First-principles data

La2SbI2 (P-3m1) | r²SCAN+D4 | ΔE_rxn for decomposition yielding solid iodine: 2.53 eV per I atom
Ba2SbI (R-3m) | optB86b-vdW | ΔE_rxn for decomposition yielding solid iodine: 2.83 eV per I atom
ZrNbI4Br (P-1) | r²SCAN+D4 (remark: the crystal is unstable) | ΔE_rxn for decomposition yielding solid iodine: 0.85 eV per I atom
LiHfI4 (P-1) | r²SCAN+rVV10 (remark: the crystal is unstable) | ΔE_rxn for decomposition yielding solid iodine: 1.17 eV per I atom
TaI2Br3 (Pmmn) | rev-vdW-DF2 (remark: the crystal is unstable) | ΔE_rxn for decomposition yielding solid iodine: -0.26 eV per I atom
SbTeI (C2/m) | optB86b-vdW | ΔE_rxn for decomposition yielding solid iodine: 0.49 eV per I atom
vacancy-ordered double perovskite cesium zirconium iodide | r²SCAN+rVV10 | ΔE_rxn for decomposition yielding solid iodine: 1.42 eV per I atom | mass of iodine liberated in step 1 relative to initial sample mass: 11.3 %
Cs2Ta3I6Cl3 (C2/m) | rev-vdW-DF2 | ΔE_rxn for decomposition yielding solid iodine: 0.63 eV per I atom